DFT results

Cr6PdGa (Pm-3) by LAK → density of states within about 0.2 eV of the Fermi level 0.946 states/eV per atom
Ba2CrNbO6 (Fm-3m), ε_[111] = +1.6%, uniaxial by PBEsol (remark: not the ground state) → net magnetic moment 0.30 μB per atom
CoRu6 (R-3m) by MACE-MPA-0 (machine-learned potential) → volume 13.6 Å³ per atom
ordered Ba0.5Ca1.5Rh3Cu (R3m) by r²SCAN → volume 17.9 Å³ per atom
CrSnS2 (R-3m), spin spiral with a rotation angle of 120° by HSE06 → calculated band gap 0.00 eV
nickel trialuminide (NiAl3) (Pmmm) by r²SCAN (remark: without LO-TO splitting) → highest zone-center phonon frequency 402 cm⁻¹
ordered SnSe0.5Te0.5, 2D sheet, isotropic in-plane strain of -2.4% by HSE06 → mean distance to the nearest neighbour 2.820 Å, height between the outermost atoms 9.258 Å, shortest distance from Se to its first shell of neighbours 2.744 Å, longest distance from Se to its first shell of neighbours 2.832 Å
TiReSTe3 (P3m1) by HSE06 → density of states within about 0.2 eV of the Fermi level 0.456 states/eV per atom